DFT results

* SiICl$_2$ (C2/m): r2SCAN+rVV10 hole effective mass at 2° from [101] 0.70 m₀, hole effective mass at 9° from [10$\bar{1}$] 1.9 m₀
* ordered Mg$_{0.25}$Cd$_{0.25}$Zn$_{0.5}$Te (I$\bar{4}$2m): r2SCAN+rVV10 hole eff. mass (ab plane) 0.58 m₀, hole eff. mass (c direction) 0.66 m₀